N diffusion along the coincidence interface of Mo(110) with bcc Ta(110), 9:8 surface cells in registry, relative rotation 19.5°, tantalum strained by 1.1% and 1.1%; r2SCAN (remark: this method missed its lab check; an idealized interface; metastable, as the host can rebuild around the defect; the defect probably lies lower away from the interface; an atom of the conductor has entered the other material); Ea along [-111], with any defect formation energy included: 1.47 eV; Ea along [1-12], with any defect formation energy included: 1.51 eV; activation energy difference relative to bulk diffusion, along the easiest direction: 0.68 eV; ΔQ + E_seg for the direction of lowest activation energy, with ΔQ = Qgb − Q_bulk: -1.53 eV
Mn diffusion along the Σ3(112)[1-10] symmetric tilt GB in bcc Mo; r2SCAN (remark: this method missed its lab check); Ea along [1-10], with any defect formation energy included: 4.06 eV; Ea along [11-1], with any defect formation energy included: 3.94 eV; activation energy difference relative to bulk diffusion, along the easiest direction: -0.42 eV; ΔQ + E_seg for the direction of lowest activation energy, with ΔQ = Qgb − Q_bulk: -0.50 eV
magnesium diffusion along the CSL heterointerface of Cu(111) and Ta-terminated TaN(0001) in the WC structure, 4:3 surface unit cells, twist angle 30°, in-plane strain in TaN of -0.6% and -0.6%; r2SCAN (remark: this method missed its lab check; an idealized interface); Ea along [-101], with any defect formation energy included: 1.20 eV; Ea along [1-21], with any defect formation energy included: 1.20 eV; activation energy difference relative to bulk diffusion, along the easiest direction: -0.59 eV; ΔQ + E_seg for the direction of lowest activation energy, with ΔQ = Qgb − Q_bulk: -0.62 eV
S diffusion along the coincidence interface of Rh(111) with TiN(001), 16:11 surface unit cells, twist angle 4.3°, in-plane strain in TiN of 2.4% and -0.8%; PBEsol (remark: the same calculation in r2SCAN missed its lab check; an idealized interface); Ea along [-101], with any defect formation energy included: 1.76 eV; Ea along [1-21], with any defect formation energy included: 1.76 eV; activation energy difference relative to bulk diffusion, along the easiest direction: -0.74 eV; ΔQ + E_seg for the direction of lowest activation energy, with ΔQ = Qgb − Q_bulk: -2.08 eV
interfacial diffusion of H at the Ru(0001)/TiN(111) coincidence interface with N-terminated TiN, 16:13 surface unit cells, twist angle 13.9°, in-plane strain in TiN of 0.3% and 0.3%; PBEsol (remark: the same calculation in r2SCAN missed its lab check; an idealized interface); Ea along [2-1-10], with any defect formation energy included: 0.70 eV; Ea along [01-10], with any defect formation energy included: 0.70 eV; activation energy difference relative to bulk diffusion, along the easiest direction: 0.11 eV; ΔQ + E_seg for the direction of lowest activation energy, with ΔQ = Qgb − Q_bulk: 0.12 eV
N diffusion along the coincidence interface of Ru(0001) with O-terminated α-quartz SiO2(0001), 13:4 surface unit cells, twist angle 13.9°, in-plane strain in SiO2 of -0.9% and -0.9%; RPBE (remark: the same calculation in r2SCAN missed its lab check; an idealized interface; some host atoms leave their sites in the lowest form); Ea along [2-1-10], with any defect formation energy included: 2.04 eV; Ea along [01-10], with any defect formation energy included: 2.04 eV; activation energy difference relative to bulk diffusion, along the easiest direction: 1.17 eV; ΔQ + E_seg for the direction of lowest activation energy, with ΔQ = Qgb − Q_bulk: -0.66 eV
Mo diffusing along the Σ11 (113)[1-10] STGB of fcc Ir; RPBE (remark: the same calculation in r2SCAN missed its lab check); Ea along [1-10], with any defect formation energy included: 2.64 eV; Ea along [33-2], with any defect formation energy included: 3.87 eV; activation energy difference relative to bulk diffusion, along the easiest direction: -1.73 eV; ΔQ + E_seg for the direction of lowest activation energy, with ΔQ = Qgb − Q_bulk: -1.77 eV
Si diffusion along the coherent interface of Rh(111) with Ru(0001), matched at 1:1 surface cells, rotated by 0°, Ru strained by -0.6% and -0.6%; r2SCAN (remark: this method missed its lab check; an idealized interface); Ea along [-101], with any defect formation energy included: 2.64 eV; Ea along [1-21], with any defect formation energy included: 2.64 eV; activation energy difference relative to bulk diffusion, along the easiest direction: -0.22 eV; ΔQ + E_seg for the direction of lowest activation energy, with ΔQ = Qgb − Q_bulk: -0.17 eV
H diffusion along the coincidence interface of Mo(110) with two sheets of graphene, coincidence lattice of 16:22 surface meshes, azimuthal rotation 6.2°, graphene strained by -0.1% and -2.6%; r2SCAN+rVV10 (remark: the same calculation in r2SCAN missed its lab check; an idealized interface); Ea along [-111], with any defect formation energy included: 0.85 eV; Ea along [1-12], with any defect formation energy included: 0.85 eV; activation energy difference relative to bulk diffusion, along the easiest direction: 0.67 eV; ΔQ + E_seg for the direction of lowest activation energy, with ΔQ = Qgb − Q_bulk: -0.36 eV
ruthenium diffusion along the CSL heterointerface of Rh(111) and Ta-terminated TaN(0001) in the WC structure, 16:13 surface unit cells, twist angle 13.9°, in-plane strain in TaN of 1.5% and 1.5%; PBEsol (remark: the same calculation in r2SCAN missed its lab check; an idealized interface); Ea along [-101], with any defect formation energy included: 3.31 eV; Ea along [1-21], with any defect formation energy included: 3.31 eV
diffusion of S along the (10-12)[1-210] symmetric tilt GB in hcp Ru; r2SCAN (remark: this method missed its lab check); Ea along [1-210], with any defect formation energy included: 1.65 eV; Ea along [10-1-1], with any defect formation energy included: 3.29 eV; activation energy difference relative to bulk diffusion, along the easiest direction: -1.34 eV; ΔQ + E_seg for the direction of lowest activation energy, with ΔQ = Qgb − Q_bulk: -2.80 eV
Bi transport along the coincidence interface of Rh(111) with α-Al2O3(0001), Al-terminated, 3:1 surface unit cells, twist angle 30°, in-plane strain in Al2O3 of -2.2% and -2.2%; RPBE (remark: the same calculation in r2SCAN missed its lab check; an idealized interface; the cell's two interfaces act on each other across the thin layer); Ea along [-101], with any defect formation energy included: 2.11 eV; Ea along [1-21], with any defect formation energy included: 2.11 eV; activation energy difference relative to bulk diffusion, along the easiest direction: -0.83 eV; ΔQ + E_seg for the direction of lowest activation energy, with ΔQ = Qgb − Q_bulk: -2.18 eV